{"compound": "Ba2CaMgC4O12", "space_group": "Pm", "method": "SevenNet-l3i5+D3(BJ) (machine-learned potential)", "lowest ω_opt(Γ) (< 0 if imaginary) [cm^-1]": -68.37}